Crystal, Symmetry, Method, Result
monoclinic K3 Te6 U1 Y2, No. 12, r2SCAN+rVV10, first-neighbor distance r(Y–Te) 3.10 Å; first-neighbor distance r(U–Te) 3.17 Å; first-neighbor distance r(K–Te) 3.45 Å
MoAlSi, P3212, r²SCAN, abs(CQ) for Al 7.76 MHz; highest Al NQR frequency 2.33 MHz; Vzz(Si) -1.97 ×10²¹ V/m²; electric field gradient asymmetry η at the silicon nucleus 0.01
cubic Ag1 Cu1 Sc2, No. 225, r²SCAN, CIE 1976 lightness 65; CIELAB a* 12; CIELAB b* 2; CIELAB chroma 13
orthorhombic Ni2 Sn3 Y2, No. 63, r²SCAN, reflectance at 450 nm 46 %; reflectance at 550 nm 46 %; reflectance at 633 nm 50 %; reflectance at 650 nm 51 %